Compound & Space group & System & Theory & Remark & Result \\
\hline
monoclinic ZrO$_2$ & #14 & Be substituting for Zr (Be$_{Zr}$), charge -2, atom: O with 1 Be at 1.53 Å and 2 Zr at 2.07 to 2.13 Å, 1.5 Å from the defect & PBEsol ΔSCF on r²SCAN geometries & such values missed their lab check & O 1s XPS chemical shift vs. the equivalent site in the defect-free crystal -0.18 eV; O 1s XPS chemical shift vs. the mean of all oxygen sites in the defect-free crystal -0.41 eV \\
beta-Si$_3$N$_4$ & - & P substituting for N (P$_{N}$), 3-coordinate N site, mean N–Si bond length 1.74 Å, spin-only moments 1 μB (charge -1) and 0 μB (charge -2), charge -2 in a higher-lying local minimum & HSE06 hybrid DFT & one charge is never the lowest (negative U); from an extrapolated curve; such barriers missed their lab check, and real ones can be far lower & classical barrier for hole capture at charge state -2 (configuration-coordinate diagram) 2.18 eV \\
Eu-doped m-HfO$_2$ (P21/c), 12.5 cat% Eu, with 3.12% compensating O vacancies & - & fully relaxed, single Hf$_{28}$Eu$_4$O$_{62}$ SQS & r²SCAN+rVV10 & - & density 9.728 g/cm³; effective infrared-active mode frequency 331 1/cm \\
(110)-oriented silicon terminated with one hydrogen per topmost surface atom & - & reaction Si-H* + SiHCl3 → Si-SiHCl2* + HCl, lateral cell area: 1.25 nm² & ωB97M-V//r²SCAN+rVV10 & not checked against measurements & ΔE$_{rxn}$ (separated reactants → adsorbed products) 0.56 eV; ΔE$_r$ for non-interacting reactants going to non-interacting products 0.80 eV; ΔE$_{rxn}$ (separated reactants → separated products, surface annealed) 0.66 eV; desorption energy E$_{des}$ of the gas-phase product 0.24 eV \\
SiGe (F-43m) at a substitutional Ga doping level of 2.2×10²⁰ cm⁻³ (Ge-site dopant fraction x = 0.926%) & - & chemically ordered alloy, periodic neutral impurities, r2SCAN lattice of the undoped host & r2SCAN meta-GGA & not checked against measurements & spin-orbit correction to the Fermi level's depth below the valence band maximum of the undoped host with rigid bands at the same hole density 0.051 eV \\
CHNH$_2$/ScSi(010) (Sc/Si-terminated, axis convention c < a < b) & - & - & r²SCAN+rVV10//rev-vdW-DF2 & the same calculation in rev-vdW-DF2 missed its lab check & ΔE$_f$ (vs. CH$_4$(g), NH$_3$(g), H$_2$(g)) 1.59 eV \\
an antiparallel bilayer of WS2 sliding from AbA BaB to AbA CbC stacking & - & sites lettered from the bottom, anions in capitals & optB86b-vdW & not checked against measurements & cell parameter a (kept at the isolated-layer value) 3.168 Å \\
Se + Ag system (two neutral atoms in free space) & - & lowest electronic state found, classical scattering, repulsive part of the potential, vs. center-of-mass energy & scalar-relativistic MP2 & not checked against measurements & momentum-transfer cross section at 100 eV 4.48 Å²; momentum-transfer cross section at 300 eV 2.93 Å²; momentum-transfer cross section at 1000 eV 1.64 Å²; momentum-transfer cross section at 3000 eV 0.857 Å² \\
out-diffusion of hydrogen at the C54-TiSi$_2$(111) surface with Si termination & - & axes a < b < c, the most weakly bound atom of an adsorbed layer of 10.3 H atoms/nm² (7 per cell), with the others left on the surface, from its most stable site up to 2.15 Å deep to that on the surface, no tunneling & RPBE + harmonic transition-state theory on rescaled rev-vdW-DF2 geometries and vibrations & not checked against measurements; the clean surface is partly reconstructed; the shallow and deep sites lie at nearly one depth; the layer reconstructs the surface, and other reconstructions may be lower & decadic logarithm of the 200 °C rate coefficient in s⁻¹ 8.8; decadic logarithm of the 300 °C rate coefficient in s⁻¹ 9.5; decadic logarithm of the 400 °C rate coefficient in s⁻¹ 10.1 \\
gaseous SiHFCl2⁺ & - & doublet, cation of: dichlorofluorosilane & ωB97X-D3(BJ) & - & silicon–hydrogen distance 1.455 Å; silicon–fluorine distance 1.551 Å; centre-to-ligand Si–Cl distance 2.074 Å; bond angle ∠(Cl–Si–Cl) 80 degrees; angle Cl-Si-F 112 degrees; angle Cl-Si-H 116 degrees \\
the reaction Al(CH3CH(CH2)CH3)* → Al* + CH3CH(CH2)CH3* on Al/Sc-terminated Al3Sc(111) & - & - & r²SCAN+rVV10//rev-vdW-DF2 & this method puts whole depositions too far uphill & energy of reaction with all species adsorbed separately 0.30 eV \\
AlN(0001) surface terminated by NH$_2$ on three quarters of the top Al and by NH$_3$ on the remaining quarter & - & bis(acetylacetonato)dioxomolybdenum adsorbed, lateral cell area: 1.00 nm² & transition-state theory on ωB97M-V//r²SCAN+rVV10 & not checked against measurements; crowded by its periodic images; the polar slab has an unscreened field & activation energy for molecular desorption from the Arrhenius equation at 250 °C 1.01 eV; log10 of the first-order rate constant for molecular desorption in s⁻¹ at 150 °C 7.0; log10 of the first-order rate constant for molecular desorption in s⁻¹ at 250 °C 9.3; log10 of the first-order rate constant for molecular desorption in s⁻¹ at 350 °C 10.9; log10 of the first-order rate constant for molecular desorption in s⁻¹ at 450 °C 12.0 \\